Relaxed structures from a DFT study of S on N's site next to interstitial N in AlN (P63mc)

They can include metastable forms, forms that only their symmetry keeps from distorting, and reference structures, such as a clean host or a free molecule. Many lattices were held, and may come from another functional. Learned potentials proposed many of the starting structures, and made any amorphous part.

A supercell with the defect (36 Al, 36 N and 1 S atoms), relaxed in r2SCAN:
73
Lattice="-7.7678 -2.6908 -4.9789 7.7678 2.6908 -4.9789 4.6607 -8.0725 4.9789" pbc="T T T"
N 1.555 -0.982 -8.194
N -1.506 -0.887 -8.041
Al 0.022 -1.808 -7.466
S 1.536 0.446 -6.118
N -1.587 -4.54 -5.563
N 1.57 -4.488 -5.562
N 4.688 -4.457 -5.576
N -0.053 -1.942 -5.551
N 3.168 -1.914 -5.557
N -3.046 -1.818 -5.56
N 4.648 0.916 -5.541
Al 4.604 -6.253 -5.132
Al 1.571 -6.255 -4.958
Al -0.042 -3.697 -4.967
Al 3.146 -3.656 -4.954
Al -3.1 -3.593 -4.962
Al -1.525 -0.909 -4.958
Al 4.651 -0.898 -4.977
Al 6.232 1.782 -4.961
Al 1.553 -1.306 -4.895
Al 6.22 -7.13 -3.252
N 4.595 -6.211 -3.239
N -4.672 -6.26 -3.089
N -1.558 -6.286 -3.086
N 1.579 -6.257 -3.063
N -3.119 -3.579 -3.059
N -0.011 -3.616 -3.075
N 3.099 -3.58 -3.073
N 6.201 -3.59 -3.066
N -1.562 -0.902 -3.066
N 1.547 -0.95 -3.061
N 4.672 -0.887 -3.083
N 7.759 -0.913 -3.073
Al 3.158 -7.156 -2.486
Al -3.127 -7.117 -2.455
Al -4.672 -4.477 -2.49
Al -1.569 -4.49 -2.479
Al 1.557 -4.474 -2.475
Al 4.646 -4.496 -2.504
Al 7.765 -4.481 -2.508
Al -3.153 -1.774 -2.489
Al -0.038 -1.822 -2.487
Al 3.141 -1.797 -2.488
Al 6.21 -1.807 -2.479
Al 9.323 -1.788 -2.488
Al 0.023 -7.104 -2.448
Al 4.741 0.887 -2.445
N 3.111 -7.162 -0.558
N 0.001 -7.102 -0.588
N -1.562 -4.476 -0.585
N 1.548 -4.464 -0.581
N 10.828 -4.52 -0.58
N 4.599 -4.449 -0.606
N 7.807 -4.431 -0.602
N -0.025 -1.821 -0.615
N 3.131 -1.784 -0.62
N -1.542 -9.866 -0.46
Al 0.081 -8.917 -0.149
Al 1.551 -0.959 -0.116
Al -1.556 -6.261 0.021
Al 1.544 -6.254 0.015
Al -0.013 -3.597 0.012
Al 6.195 -3.638 -0.009
Al 3.083 -3.546 -0.003
N 6.217 -6.652 0.233
Al 4.489 -6.125 0.18
Al 7.938 -6.112 0.179
N 0.071 -8.895 1.747
N 1.537 -6.259 1.9
N 4.537 -6.223 2.083
N 7.898 -6.211 2.085
Al 6.217 -7.127 2.175
Al 3.035 -7.196 2.529

A supercell with the defect (36 Al, 36 N and 1 S atoms), relaxed in HSE06:
73
Lattice="-7.7678 -2.6908 -4.9789 7.7678 2.6908 -4.9789 4.6607 -8.0725 4.9789" pbc="T T T"
N 1.555 -0.98 -8.193
N -1.507 -0.887 -8.041
Al 0.023 -1.807 -7.465
S 1.536 0.438 -6.116
N -1.588 -4.54 -5.563
N 1.57 -4.488 -5.562
N 4.69 -4.459 -5.576
N 3.169 -1.916 -5.556
N -3.046 -1.817 -5.56
N -0.054 -1.945 -5.55
N 4.646 0.917 -5.54
Al 4.605 -6.255 -5.133
Al 1.571 -6.254 -4.958
Al -0.044 -3.699 -4.968
Al 3.148 -3.659 -4.954
Al -3.101 -3.592 -4.962
Al -1.525 -0.909 -4.958
Al 4.65 -0.898 -4.978
Al 6.231 1.782 -4.961
Al 1.554 -1.317 -4.893
Al 6.22 -7.131 -3.252
N 4.597 -6.211 -3.237
N -4.671 -6.26 -3.089
N -1.557 -6.285 -3.086
N 1.58 -6.258 -3.062
N -3.119 -3.578 -3.058
N -0.011 -3.617 -3.075
N 3.099 -3.58 -3.073
N 6.201 -3.59 -3.065
N -1.563 -0.902 -3.066
N 1.547 -0.95 -3.061
N 4.672 -0.886 -3.083
N 7.759 -0.912 -3.072
Al 3.16 -7.156 -2.485
Al -3.126 -7.116 -2.455
Al -4.673 -4.476 -2.489
Al -1.57 -4.49 -2.479
Al 1.558 -4.474 -2.474
Al 4.647 -4.495 -2.504
Al 7.765 -4.48 -2.508
Al -3.155 -1.774 -2.488
Al -0.039 -1.822 -2.487
Al 3.141 -1.797 -2.487
Al 6.209 -1.806 -2.479
Al 9.323 -1.787 -2.488
Al 0.023 -7.103 -2.448
Al 4.74 0.888 -2.447
N 3.113 -7.161 -0.557
N 0.001 -7.102 -0.588
N -1.562 -4.476 -0.584
N 1.548 -4.464 -0.58
N 10.828 -4.52 -0.58
N 4.599 -4.447 -0.605
N 7.807 -4.428 -0.602
N -0.026 -1.822 -0.615
N 3.131 -1.784 -0.62
N -1.542 -9.867 -0.459
Al 0.081 -8.917 -0.15
Al 1.55 -0.96 -0.116
Al -1.555 -6.261 0.022
Al 1.545 -6.254 0.015
Al -0.014 -3.597 0.012
Al 6.195 -3.637 -0.009
Al 3.082 -3.545 -0.002
N 6.216 -6.656 0.22
Al 4.489 -6.122 0.181
Al 7.937 -6.109 0.179
N 0.07 -8.895 1.748
N 1.538 -6.258 1.9
N 4.539 -6.223 2.082
N 7.895 -6.211 2.084
Al 6.217 -7.127 2.169
Al 3.035 -7.196 2.528

A supercell with the defect (36 Al, 36 N and 1 S atoms), relaxed in PBEsol:
73
Lattice="-7.7678 -2.6908 -4.9789 7.7678 2.6908 -4.9789 4.6607 -8.0725 4.9789" pbc="T T T"
N 1.555 -0.967 -8.205
N -1.505 -0.885 -8.04
Al 0.029 -1.796 -7.459
S 1.534 0.436 -6.148
N -1.587 -4.543 -5.562
N 1.57 -4.489 -5.561
N 4.69 -4.449 -5.578
N -3.04 -1.823 -5.561
N -0.051 -1.937 -5.544
N 3.165 -1.908 -5.55
N 4.643 0.915 -5.54
Al 4.596 -6.25 -5.159
Al 1.568 -6.258 -4.958
Al -0.041 -3.698 -4.967
Al 3.144 -3.655 -4.951
Al -3.097 -3.594 -4.956
Al -1.524 -0.909 -4.957
Al 4.65 -0.897 -4.979
Al 6.228 1.779 -4.959
Al 1.553 -1.293 -4.875
Al 6.22 -7.117 -3.278
N 4.593 -6.208 -3.26
N -4.674 -6.252 -3.087
N -1.557 -6.283 -3.091
N 1.583 -6.258 -3.063
N -3.119 -3.577 -3.053
N -0.011 -3.619 -3.074
N 3.101 -3.582 -3.07
N 6.201 -3.589 -3.061
N -1.567 -0.904 -3.065
N 4.674 -0.887 -3.084
N 7.761 -0.905 -3.066
N 1.546 -0.956 -3.034
Al 3.165 -7.155 -2.487
Al -3.127 -7.107 -2.458
Al 0.022 -7.096 -2.451
Al -4.678 -4.465 -2.483
Al -1.57 -4.49 -2.478
Al 1.558 -4.474 -2.473
Al 4.648 -4.501 -2.506
Al 7.764 -4.483 -2.511
Al -3.162 -1.773 -2.489
Al -0.044 -1.828 -2.484
Al 3.147 -1.801 -2.485
Al 6.212 -1.803 -2.477
Al 9.324 -1.785 -2.486
Al 4.746 0.884 -2.448
N 3.112 -7.164 -0.559
N 0 -7.093 -0.591
N -1.561 -4.474 -0.582
N 1.549 -4.462 -0.578
N 4.602 -4.46 -0.605
N 10.821 -4.526 -0.582
N 7.803 -4.44 -0.603
N -0.03 -1.824 -0.613
N 3.139 -1.786 -0.617
N -1.542 -9.864 -0.499
Al 0.088 -8.912 -0.176
Al 1.551 -0.962 -0.133
Al -1.556 -6.257 0.025
Al 1.547 -6.252 0.014
Al -0.012 -3.597 0.017
Al 6.195 -3.642 -0.012
Al 3.086 -3.548 -0.001
N 6.216 -6.697 0.242
Al 4.493 -6.136 0.19
Al 7.932 -6.121 0.188
N 0.073 -8.89 1.726
N 1.536 -6.255 1.9
N 4.539 -6.222 2.099
N 7.895 -6.211 2.101
Al 6.217 -7.135 2.223
Al 3.028 -7.2 2.526

A supercell with the defect (36 Al, 36 N and 1 S atoms), relaxed in RPBE:
73
Lattice="-7.7678 -2.6908 -4.9789 7.7678 2.6908 -4.9789 4.6607 -8.0725 4.9789" pbc="T T T"
N 1.555 -0.97 -8.21
N -1.504 -0.885 -8.04
Al 0.03 -1.797 -7.46
S 1.533 0.441 -6.143
N -1.586 -4.543 -5.562
N 1.57 -4.49 -5.562
N 4.69 -4.448 -5.577
N 3.165 -1.906 -5.551
N -3.039 -1.824 -5.559
N -0.05 -1.937 -5.544
N 4.643 0.914 -5.541
Al 4.597 -6.25 -5.162
Al 1.568 -6.258 -4.958
Al -0.04 -3.698 -4.967
Al 3.143 -3.655 -4.952
Al -3.097 -3.595 -4.956
Al -1.524 -0.908 -4.958
Al 4.65 -0.897 -4.979
Al 6.228 1.779 -4.959
Al 1.553 -1.29 -4.875
Al 6.22 -7.12 -3.273
N 4.594 -6.209 -3.259
N -4.674 -6.252 -3.087
N -1.557 -6.284 -3.091
N 1.584 -6.258 -3.062
N -3.119 -3.578 -3.053
N -0.011 -3.62 -3.074
N 3.101 -3.582 -3.07
N 6.201 -3.589 -3.061
N -1.567 -0.904 -3.066
N 4.674 -0.887 -3.085
N 7.76 -0.905 -3.066
N 1.546 -0.955 -3.033
Al 3.165 -7.156 -2.488
Al -3.128 -7.107 -2.458
Al 0.022 -7.096 -2.451
Al -4.679 -4.465 -2.485
Al -1.57 -4.491 -2.478
Al 1.558 -4.474 -2.473
Al 4.648 -4.501 -2.507
Al 7.763 -4.484 -2.511
Al -3.162 -1.774 -2.489
Al -0.044 -1.828 -2.486
Al 3.147 -1.801 -2.487
Al 6.212 -1.803 -2.477
Al 9.324 -1.785 -2.487
Al 4.748 0.883 -2.447
N 3.112 -7.165 -0.559
N -0.001 -7.092 -0.589
N -1.561 -4.474 -0.583
N 1.549 -4.462 -0.578
N 4.602 -4.461 -0.607
N 10.82 -4.527 -0.581
N 7.803 -4.441 -0.605
N -0.031 -1.824 -0.614
N 3.14 -1.786 -0.618
N -1.541 -9.865 -0.515
Al 0.088 -8.913 -0.178
Al 1.551 -0.962 -0.138
Al -1.556 -6.256 0.026
Al 1.547 -6.252 0.013
Al -0.013 -3.596 0.017
Al 6.195 -3.644 -0.013
Al 3.086 -3.548 -0.002
N 6.217 -6.688 0.248
Al 4.491 -6.135 0.193
Al 7.935 -6.121 0.19
N 0.072 -8.892 1.726
N 1.535 -6.256 1.899
N 4.537 -6.223 2.103
N 7.897 -6.211 2.105
Al 6.217 -7.135 2.237
Al 3.027 -7.201 2.527
